Computed values

rev-vdW-DF2 gives SiF2 adsorbed on bare CoSi2(111), ending in a Si-Co-Si trilayer (coverage 0.91 per nm², intact) (remark: not checked against measurements) an adsorption energy E_ads (negative = exothermic) of -2.21 eV.
PBEsol ΔSCF on r2SCAN+rVV10 geometries gives a C atom (in C6H6N; bonded to N and 2 C) of the adsorbed product of the step OH* + aniline → NHPh* + H2O on hydroxylated anatase TiO₂(001) surface (4.7 terminal OH/nm²) (coverage = 0.78/nm2) (remark: the real surface's full reconstruction is left out; the product may have lower forms) a BE(C 1s) relative to E_vac of the surface prior to adsorption (single-line experimental calibration) of 290.73 eV.
PBE0-D3(BJ)//ωB97X-D3(BJ) predicts that the gas-phase ion-pair formation e⁻ + Si(OMe)3(StBu) → Si(OMe)2(StBu)⁺ + OCH3⁻ + e⁻ (remark: not checked against measurements) has a minimum energy thermochemically required for the reaction at 0 K of 9.30 eV.
r2SCAN+rVV10 predicts that HfO₂ in the tetragonal P42/nmc structure with Sc replacing 6.25% of the cations, charge-balanced by vacancies on 1.56% of the O sites (εxx = εyy = +3% referred to the polar phase's (111) plane, this phase's own lowest-energy orientation, one SQS realization, Hf₃₀Sc₂O₆₃) (remark: the tetragonal cell is distorted, and is tetragonal only on average) has an effective coordination of Sc atoms of 5.6, an average length of bonds to Sc of 2.122 Å, an effective coordination of Hf atoms of 6.5, an average length of bonds to Hf of 2.130 Å, an effective coordination of O atoms of 3.3 and an average length of bonds to O of 2.131 Å.
r²SCAN predicts that Ir-for-Zr substitution in amorphous Zr₄₁Si₁₁N₄₈ (site-averaged) (remark: not checked against measurements; a learned potential made the glass; some hops don't start from their lowest state; other atoms move most in some hops; sites were chosen for an easy hop of the host's atom) has a jump barrier into an adjacent zirconium vacancy of 1.85 eV.
rev-vdW-DF2 predicts that the BO(a) → B(a) + O(a) dissociation step on the Ru(0001) facet (remark: not checked against measurements) has a ΔE_rxn (species adsorbed separately) of 0.36 eV.
PBEsol ΔSCF on r2SCAN+rVV10 geometries predicts that a Cl atom (bonded to B, and to Zn of the surface) of intact adsorbed BCl3 on pristine surface of amorphous InGaZnO₄ (coverage = 0.86/nm2) (remark: its lab check passed, but had no case like this; one small patch, and a learned potential made the glass; partly dissociated, with a bond stretched by over 18%; at best metastable, as a reacted form is lower) has a BE(Cl 2p3/2) relative to E_vac of the surface prior to adsorption (single-line experimental calibration) of 205.05 eV.
GGA-PBEsol predicts that the jump of one host Lu atom into a neighboring Lu vacancy in LuSi in Cmcm (3.75 Å jump with fractional vector 0, 0, -1) (remark: not checked against measurements) has an energy barrier Eb of 3.39 eV.
DD-RSH-CAM predicts that a niobium dopant on a tin site (NbSn) in rutile SnO₂ in P4₂/mnm (remark: a further charge may be stable; this method missed its lab check) has a highest stable charge q of 1 e and a lowest charge state that is stable of 0.00 e.
r2SCAN+rVV10 gives (2,4-dimethylpentadienyl)(ethylcyclopentadienyl)ruthenium adsorbed on TiN(111), with a full layer of O in the places of the next N (molecular adsorption, coverage 1.08 nm⁻²) (remark: an idealized termination; a bond of the surface opens) a shortest adsorbate–surface Ru–Ti distance of 2.78 Å, a shortest adsorbate–surface C–Ti distance of 2.63 Å and a largest Ru-C bond length change upon adsorption of 0.058 Å.
transition-state theory on HSE06-D3(BJ)//r2SCAN+rVV10 gives MoOCl4 adsorbed on a full inhibitor layer of bis(dimethylamino)dimethylsilane (bound by SiMe2(NMe2)2 + H* → SiC4H12N* + C2H7N; 2.1 per nm²) on a-SiO₂ with an OH site density of 4.1 sites/nm² (at a gas pressure of 10 Pa, in a 1.45 nm² simulation cell) (remark: not checked against measurements; one patch of a glass that a learned potential made; the adsorbed precursor is ionized, so this holds only at about one per cell; the slab has a lower form; with estimated vibrations) a log10 of the equilibrium fractional coverage by the intact molecule at 400 °C, ignoring reactions of -6.7.
detailed balance with unit sticking on r2SCAN+rVV10//rev-vdW-DF2 predicts that SiBr3N(CH3)2 adsorbed on Si-terminated TaSi2(10-12) (remark: the same calculation in rev-vdW-DF2 missed its lab check on binding energies) has a log10(kd/s⁻¹) for desorption at 200 °C of 10.4, a log10(kd/s⁻¹) for desorption at 300 °C of 11.8 and a log10(kd/s⁻¹) for desorption at 400 °C of 12.7.
r2SCAN+rVV10 gives the reaction HfCl4 → HfCl3* + Cl* (dissociative adsorption) on W(110) with an ordered (2×1) O adlayer in triply coordinated sites at θ = 1/2 (A = 1.13 nm² per surface cell) (remark: this method missed its lab check on barriers) a ΔE‡ (from the adsorbed state) of 0.02 eV, a transition state energy with respect to the isolated reactants of -2.16 eV, an Ea,rev of 0.19 eV and an overall reaction barrier, maximum energy rise from any state to a subsequent state of 0.02 eV.
HSE gives a nitrogen interstitial (Nᵢ) in m-HfO₂ (charge 0, spin 1/2, about C1 symmetry, nucleus: O with 3 Hf at 2.04 to 2.11 Å, 3.18 Å from the atom with the most spin) (remark: the sign means little, as η is near 1) an e²qQ/h for ¹⁷O of 1.05 MHz and an electric field gradient asymmetry parameter of 0.99.
r²SCAN predicts that an O atom (bonded to 4 In; 3.94 Å from the defect) at an O vacancy (charge +2; the missing O was bonded to 3 In and 1 Zn; nearest metals In at 2.4 Å, Zn at 2.5 Å, In at 2.6 Å, In at 2.6 Å and In at 3.4 Å) in amorphous mixed oxide of indium, gallium and zinc in the atomic proportions 2:1:1 (remark: such values missed their lab check; a learned potential made the glass) has a C_Q (e²qQ/h) of ¹⁷O of 2.12 MHz and a quadrupolar asymmetry parameter ηQ of 0.86.
r2SCAN ΔSCF on r2SCAN+rVV10 geometries predicts that an O atom (in C6H15O3Si; bonded to C and Si; one of 3 alike) of the adsorbed product of the step Si-H* + Si(OEt)4 → Si-Si(OEt)3* + EtOH on Si(100)-(2×1), with one H on each dimer atom (coverage 0.85 per nm²) (remark: not checked against measurements; the product may have lower forms) has an O 1s core-level shift relative to O bonded to C and Si in gas-phase TEOS of -0.98 eV, an initial-state part of the O 1s shift (relative to O bonded to C and Si in gaseous Si(OEt)4) of 0.58 eV and a final-state (screening) part of the O 1s shift (relative to O bonded to C and Si in gaseous Si(OEt)4) of -1.56 eV.
r²SCAN predicts that In-site-doped In₂O₃ (Ia-3) with [Lu]/([Lu] + [In]) = 3.12% (9.5×10²⁰ cm⁻³) (uncharged dopants in a regular array, each next to 6 oxygen atoms, r2SCAN lattice as before doping, point symmetry 2 at the dopant, SOC ignored) (remark: not checked against measurements; another form is close in energy, and other methods may prefer it) has a number of free carriers per dopant atom in the host bands of 0.00.
PBEsol on rescaled r2SCAN geometries predicts that the Mn_Al-H_i pair in cubic Al in Fm3̄m (cell with 108 lattice sites, defect–defect distance 1.73 Å, 3 bridging host atoms, H 3-fold coordinated to Al) (remark: not checked against measurements; takes r2SCAN's k-mesh correction, which is too large for this functional; the functionals find different magnetic states) has a binding energy (positive for attraction) of 0.142 eV.
RPBE//rev-vdW-DF2 gives *SiClI₃ → *SiClI₂ + *I on Mo₃Si(110) (Si-terminated) (remark: not checked against measurements) a ΔE_rxn (species adsorbed separately) of -0.67 eV.
HSE06//r2SCAN+rVV10 gives the reaction HF(g) → F(surface) + 1/2 H2(g) on F-covered diamond(100) at 2.0 F atoms/nm², starting from the clean (2×1) symmetric-dimer surface (surface area of 1.01 nm² per cell) (remark: r2SCAN+rVV10 missed its lab check on metals; r2SCAN+rVV10's magnetism here may be an artefact) an average reaction energy from zero to this coverage of -1.02 eV.
rev-vdW-DF2 gives COOH* → COH* + O* on Ir(111) an O-C bond length in the transition state (breaking bond) of 1.87 Å, a magnitude of the TS imaginary frequency with the slab atoms held fixed of 500 cm^-1, a Bader charge on the adsorbate in the transition state (net) of -0.67 e and a ΔZPE‡ (forward) of -0.09 eV.
GGA-PBEsol predicts that perovskite SrTiO₃:Ca (4 Ca_Sr per 8 f.u.) (one quasi-random cell, (001) film at 0% biaxial strain, space group Pm, pseudocubic axes a ≤ b, single domain at 0 K and fixed strain) (remark: the same calculation in r2SCAN+rVV10 missed its lab check; the perovskite cell's tilts and polarity may come from its cation order; for one orientation of the dopants; the cell is polar, so this may be a frozen ferroelectric's response; omits the quantum motion that keeps real SrTiO3 non-polar) has an out-of-plane dielectric constant between fields of ±1 MV/cm of 146, an induced polarization along the film normal at E = 1 MV/cm of 12.86 μC/cm² and an electrostatic energy density stored at 1 MV/cm along the film normal of 5.96 J/cm³.
B3LYP-D4/C-PCM predicts that the intermediate in the aqueous cleavage of the Si-N bond of Si(NHSiH3)3-NH2 (a cluster model of silicon nitride) by HF2⁻ (3 further explicit waters, etchant at 1 mol/L, associative path; at this point: adduct) has a distance between the central Si and the leaving N of 1.980 Å, a d(Si–F) of the new bond of 1.753 Å and an entering group–reaction centre–leaving group bond angle of 180 degrees.
LAK on r2SCAN geometries predicts that a Zn atom (neighbours O at 2.00, 2.02, 2.02, 2.08 and 2.25 Å; nearest metal Zn at 2.97 Å; 2.31 Å from the defect) at interstitial H (charge 0; as H on metal; nearest metals Zn at 1.7 Å, Zn at 2.3 Å, Ga at 2.9 Å, Ga at 3.2 Å and Ga at 3.3 Å) in amorphous In-Ga-Zn oxide (In:Ga:Zn = 3:2:1) (remark: a learned potential made the glass; the structure isn't a minimum in HSE06; this form is never the stable one in HSE06) has a s-projected atomic spin population (PAW sphere) of -0.002 electrons, a spin-up minus spin-down p occupancy of the atom's PAW sphere of -0.002 electrons and a nd↑ − nd↓ in the atom's PAW sphere of 0.011 electrons.